First-principles data

| compound | symmetry | system | theory | remark | result |
|---|---|---|---|---|---|
| a-HfO$_{2}$ with OH coverage of 6.7 nm⁻² | - | N atom (in C6H18HfN3; bonded to 2 C and Hf; accepting an H bond from O; one of 2 alike) of the adsorbed product of the step O-H* + Hf(NMe2)4 → O-Hf(NMe2)3* + HNMe2, adsorbate coverage of 0.84 per nm² | HSE06 ΔSCF on r2SCAN+rVV10 geometries | its lab check passed, but had no case like this; one small patch, and a learned potential made the glass; the product may have lower forms | N 1s core-level binding energy (CLBE, from the surface's pre-adsorption vacuum level, aligned to one measured peak) 402.12 eV |
| hydroxylated (101) face of α-cristobalite SiO$_{2}$ with 4.9 OH nm⁻² present as single silanols | - | band of the O-H stretch of OH bonded to Hf (the 2nd highest in wavenumber of 3 such; one mode per cell) at the reacting site before the step Hf-O-H* + HfCl4 → Hf-O-HfCl3* + HCl (earlier: HfCl4 binds at O-H and loses Cl as HCl, then H2O replaces the grafted group's Cl with OH, releasing HCl (three times)), slab model with a cell area of 1.6 nm² | r2SCAN+rVV10 | - | average length of the stretching bonds 0.959 Å; k$_{∥}$ (Cartesian, interatomic, along the bond) 51.2 eV/Å² |
| cubic copper (Cu) | Fm-3m | suspended (111)-oriented film, 3.1 nm in thickness,, thickness: 15 atomic layers, top-side adsorbate: ordered F at 9 atoms/nm², temperature: 300 K, transport direction: [1-21] | r2SCAN | not checked against measurements | ballistic electrical conductance per unit transverse length 39.6 G₀/nm; area-specific ballistic conductance G$_{bal}$/A 0.991 ×10¹⁵ S/m²; specific ballistic conductance (G/A) divided by its bulk value 0.879; ratio of electrical conductivity to that of the bulk for a common constant relaxation time 0.757; ballistic conductance relative to the clean film along the same crystal direction 0.912 |
| isolated Kr⁰–In⁰ atom pair | - | ΔE = E$_{pair}$ − ΣE_atom, lowest electronic state identified | scalar-relativistic Hartree-Fock | not checked against measurements | potential energy of interaction with the atoms 1.3 Å apart 65.90 eV; potential energy of interaction with the atoms 1.4 Å apart 46.21 eV; potential energy of interaction with the atoms 1.5 Å apart 32.67 eV; potential energy of interaction with the atoms 1.6 Å apart 23.23 eV; potential energy of interaction with the atoms 1.8 Å apart 11.96 eV; potential energy of interaction with the atoms 2 Å apart 6.345 eV |